the gas-phase protolysis RhH(CO)4 + HI → RhI(CO)4 + H2 was studied in PW6B95-D3(BJ)//ωB97X-D3(BJ) (remark: the same calculation in ωB97M-V missed its lab check on activation energies), where its Δ‡H at 298 K (singlet PES, referenced to separated reactants) equals 99.6 kJ mol⁻¹. Within CCSD(T)//PBE0-D3(BJ), the gas-phase reaction Zr(iBu)(NMe2)3 → ZrH(NMe2)3 + Me2C=CH2 (remark: not checked against measurements) is found to have an enthalpy of activation at 298 K (one step) of 121.4 kJ mol⁻¹. the gas-phase reaction AlH2I → AlH + HI was studied in PBE0-D3(BJ)//ωB97M-V (remark: not checked against measurements; the saddle lies below the separated products), where its enthalpy of activation at 298 K (one step) equals 236.3 kJ mol⁻¹. the homogeneous gas reaction in which AlH(CH3)2 and Si2H6 swap ligands to yield AlH2(CH3) and CH3SiH2SiH3 was studied in r2SCAN-D4//ωB97X-D3(BJ) (remark: not checked against measurements), where its Δ‡H at 298 K (singlet PES, referenced to separated reactants) equals 74.0 kJ mol⁻¹.